First-principles data

DFT-PBEsol predicts that Be2CdTe3 in I4/mmm has a volume of 22.0 Å^3/atom.
DFT-PBEsol gives LaAuZn2Si in Imm2 (uniaxially strained by +2.4% along [100], zero transverse strain) a density of states N(E) averaged over approximately E_F ± 0.2 eV of 0.365 states/eV per atom, an elastic strain energy of 5.038 meV atom⁻¹ and a σ (uniaxial, tension positive) of 3.596 GPa.
HSE03 predicts that SrMoS3 in Pm-3m (at 1.5 GPa) has a volume of 20.9 Å^3/atom.
DFT-PBEsol gives ordered Mg0.75Hg0.25S0.75Se0.25 in Amm2 (keeping the Cd3HgS3Se lattice) a hole conductivity effective mass (directional harmonic mean) of 0.436 m₀, an isotropic shear modulus μ (Hill approximation) of 18.12 GPa, a VRH-averaged elastic modulus E of 47.55 GPa, a Poisson's ratio (Hill) of 0.312 and a v_L (polycrystal) of 4.276 km/s.
DFT-r2SCAN predicts that Ti3TaSn2 in P-3m1 has a density of states N(E) averaged over approximately E_F ± 0.2 eV of 0.695 states/eV per atom, an isotropic shear modulus μ (Hill approximation) of 55.88 GPa, a VRH-averaged elastic modulus E of 147.4 GPa, a C11 of 216.3 GPa, a C12 of 110.1 GPa and a C13 of 83.68 GPa.
DFT (LDA) predicts that WInOI4 in C2/m has a volume of 27.7 Å^3/atom.
r²SCAN+D3(BJ) predicts that SeS in P1 (remark: doubtful: it relaxed to a cell whose proportions differ from the given one's by over 8%) has a computed electronic band gap of 1.64 eV.
DFT-PBEsol gives YAg2Al2 in I4/mmm a volume of 19.5 Å^3/atom.
As measured, unstrained Ca2SnO4 (Pbam) has a band gap of 5.05 eV. DFT-HSE06 predicts that Ca2SnO4 in Pbam (+3% biaxial strain in the (010) plane) has a computed electronic band gap of 4.15 eV.
AK13 predicts that MgGeAs2 in I-42d has an effective mass of electrons of 0.22 m₀.
MACE-MPA-0 (machine-learned potential) predicts that ordered Nb0.5Ta1.5C in C2/m has a volume of 13.9 Å^3/atom.
In experiments on unstrained Ga2O3 (corundum, R-3c), the smallest direct gap is 5.32 eV. DFT-r2SCAN predicts that alpha-Ga2O3 in R-3c (+4.5% [11-20]/[1-100] shear strain) has a computed minimum direct band gap of 3.623 eV.
DFT-r2SCAN gives CoNi3Ag2 in P3m1 a density of states N(E) averaged over approximately E_F ± 0.2 eV of 1.003 states/eV per atom, a spin polarization around the Fermi energy of -72.00 % and a largest atomic spin magnetic moment of 1.996 μB.
TM predicts that TaMo4Se10 in P1 (pressurized to 1.5 GPa) has a computed electronic band gap of 0.00 eV.
DFT (LDA) predicts that PtSi2O4 in P21/c (-3% uniaxial strain along [100]) has a computed electronic band gap of 0.58 eV.
DFT-PBEsol predicts that Ca2Co2SiN in Immm has a computed electronic band gap of 0.00 eV.